Calculated properties

Within r²SCAN+rVV10, Ti_n (n = 4) on bare rutile-phase TiO₂(110) (lowest-energy structure lying parallel to the surface) (remark: its magnetic state differs between methods; depends on the slab's thickness) is found to have a shortest Ti-Ti internuclear distance in the cluster of 3.06 Å, a closest contact with a surface O atom of 1.96 Å, a Q_Bader of the cluster of 4.83 e, a m_s of the cluster (Hirshfeld, net) of 4.4 Bohr magnetons and a cluster adhesion energy referenced to the unrelaxed gas-phase cluster in its supported shape (positive means bound) of 15.62 eV.